substrate-free HfO<sub>2</sub> film 6 cation layers thick, cut parallel to the (110) plane of the tetragonal P42/nmc crystal, indexed on a 3.6 × 3.6 × 5.2 Å cell, bare, held to its symmetry by PBEsol on r2SCAN+rVV10 geometries (remark: not checked against measurements) -> total energy of the corresponding bulk phase relative to the bulk m-phase (P21/c) 134.8 meV per cation
freestanding ZrO<sub>2</sub> membrane with (001) faces and 6 cation layers, derived from the polar oIII polymorph (Pca2_1), polar axis c, 1×2 cell, with 1 × (OH⁻ added on the positive face and H⁺ added on the negative face) per 53 Å² cell by LDA on r2SCAN+rVV10 geometries (remark: not checked against measurements) -> total energy of the corresponding bulk phase relative to the bulk m-phase (P21/c) 40.1 meV per cation
substrate-free Hf<sub>0.5</sub>Zr<sub>0.5</sub>O<sub>2</sub> film 12 cation layers thick, cut parallel to the (100) plane of the tetragonal P42/nmc crystal, indexed on a 3.6 × 3.6 × 5.2 Å cell, Hf and Zr in alternate planes, bare by r2SCAN+rVV10 (remark: not checked against measurements) -> total energy of the corresponding bulk phase relative to the bulk m-phase (P21/c) 94.5 meV per cation